Calculated properties

BF₃ adsorbed on the Mo (111) facet | rev-vdW-DF2 | nearest surface Mo distance from adsorbate F: 2.31 Å | nearest surface Mo distance from adsorbate B: 2.31 Å | fluorine–boron bond length in the adsorbate: 1.46 Å